Calculated properties

Zn2AsF (R3m), P = 10 GPa | SevenNet-l3i5 (machine-learned potential) | volume per atom 14 Å³/atom
SnGeO4 (Cmmm) | GW (G0W0@PBE) | calculated electronic band gap 2.7 eV